First-principles data

Calculations on MnP-type ZrTe with r2SCAN+rVV10 yield a bulk modulus of 95 GPa.
With r2SCAN, we obtain for PdAuRe2N4 (P-6m2) a bulk modulus of 282 GPa.
With r2SCAN, we obtain for BiV3O9 (P21) a bulk modulus of 23 GPa.
With r2SCAN+U, we obtain for KSr₅Mn₆O₁₈ (P6₃/mcm) a bulk modulus of 132 GPa.
Calculations on Sn₃O₄ (Pbcn) with r2SCAN+rVV10 yield a bulk modulus of 43 GPa.
With r2SCAN+rVV10, we obtain for LiGdHg22Cd8S32 (P1) a bulk modulus of 59 GPa.
Calculations on HfAl₈C₇ (R3̄m) with r2SCAN yield a bulk modulus of 181 GPa.
Calculations on HfRu3C (Pm-3m) with r2SCAN yield a bulk modulus of 285 GPa.
With r2SCAN, we obtain for TbRu₂P₂ (I4/mmm) a bulk modulus of 173 GPa.
With LDA, we obtain for TiTcSi (P6̄2m) a bulk modulus of 231 GPa.
Calculations on CaB₅C₂N₂H₃ (Cmc2₁) with r2SCAN yield a bulk modulus of 102 GPa.
With r2SCAN, we obtain for Ba₆Mg₂₀In₃ (Imm2) a bulk modulus of 29 GPa.
With r2SCAN, we obtain for Cu24Al7Sn (I4/mmm) a bulk modulus of 149 GPa.
With r2SCAN, we obtain for Ta₄WC₅ (I4/m) a bulk modulus of 346 GPa.
Calculations on Li₇Fe₁₁O₂₀ (C2/m) with r2SCAN+U yield a bulk modulus of 138 GPa.
With r2SCAN+U, we obtain for Bi₄W₂TeO₁₅ (P1) a bulk modulus of 79 GPa.
Calculations on Rb₄MgCl₆ (R3̄c) with r2SCAN+rVV10 yield a bulk modulus of 20 GPa.
Calculations on CaY₂Rh₂GeSi₂ (Cmcm) with r2SCAN yield a bulk modulus of 95 GPa.
With r2SCAN+U, we obtain for PbCu4Co6Mn2O16 (C2/m) a bulk modulus of 124 GPa.
With r2SCAN+rVV10, we obtain for Al₅Si₄C₄N₅ (P3m1) a bulk modulus of 218 GPa.
With r2SCAN+rVV10, we obtain for Sr₅N₃ (Cmcm) a bulk modulus of 48 GPa.
Calculations on HfAu₃ (Pmmn) with r2SCAN yield a bulk modulus of 168 GPa.
Calculations on SmFeC₂ (Amm2) with r2SCAN yield a bulk modulus of 148 GPa.
Calculations on Ta₆Ru₇ (P1̄) with r2SCAN yield a bulk modulus of 261 GPa.
With r2SCAN, we obtain for beta-SO₃ (P2₁/c) a bulk modulus of 9 GPa.
With r2SCAN, we obtain for Ba₂CuWO₆ (I4/mmm) a bulk modulus of 129 GPa.
Calculations on NaWS₃ (P1̄) with r2SCAN+rVV10 yield a bulk modulus of 28 GPa.
Calculations on Ti2Ir3Zn (C2/m) with PBEsol yield a bulk modulus of 249 GPa.
With PBEsol, we obtain for Sr3GeO5 (Pa-3) a bulk modulus of 90 GPa.
Calculations on Ba3NiZn2 (Cmcm) with r2SCAN yield a bulk modulus of 12 GPa.
With r2SCAN+rVV10, we obtain for Cd₄PoTe₃ (I4̄2m) a bulk modulus of 41 GPa.
With r2SCAN, we obtain for ZrRu₄Ga₃ (R3̄m) a bulk modulus of 215 GPa.